DFT results

1. ordered Hf0.5Zr0.25Ti0.25O2 (P-42m), -3% uniaxial strain along [110], other dimensions held: GGA-PBEsol uniaxial normal stress (compression negative) -10.04 GPa
2. cubic perovskite lead metagermanate, +2% uniaxial strain along [001], other dimensions held: GGA-PBEsol (remark: doubtful) uniaxial normal stress (compression negative) 5.059 GPa
3. CoNiCu2 (Pmm2), +2% uniaxial strain along [100], other dimensions held: GGA-PBE (remark: doubtful) uniaxial normal stress (compression negative) 5.140 GPa
4. NaCuSe (P4/nmm), -1.2% uniaxial strain along [110]: GGA-PBEsol (remark: doubtful) uniaxial normal stress (compression negative) -0.544 GPa
5. In2GaSb2Bi (Imm2), -4.5% uniaxial strain along [001], other dimensions held: DFT-LDA uniaxial normal stress (compression negative) -3.068 GPa
6. TiSn2S3Se3 (P3m1), -2.4% uniaxial strain along [1-100]: PBE+D3(BJ) uniaxial normal stress (compression negative) -2.620 GPa
7. wurtzite zinc sulfide, +2.25% uniaxial strain along [0001]: rev-vdW-DF2 uniaxial normal stress (compression negative) 2.384 GPa
8. Cs2SnGeI6 (P4/m), -3% uniaxial strain along [001], other dimensions held: GGA-PBE uniaxial normal stress (compression negative) -1.234 GPa
9. Sr2CuO2Br2 (I4/mmm), +2.25% uniaxial strain along [001]: PBE+D3(BJ) (remark: doubtful) uniaxial normal stress (compression negative) 0.423 GPa
10. Ba2PbSn3O9 (P4/mmm), +3% uniaxial strain along [100], other dimensions held: r²SCAN uniaxial normal stress (compression negative) 7.553 GPa
11. ordered W0.5Mo0.5O3 (P2_1), +0.75% uniaxial strain along [100]: GGA-PBEsol uniaxial normal stress (compression negative) 0.631 GPa
12. YNi2B2C (yttrium nickel borocarbide) (I4/mmm), -2% uniaxial strain along [001]: GGA-PBEsol (remark: doubtful) uniaxial normal stress (compression negative) -3.805 GPa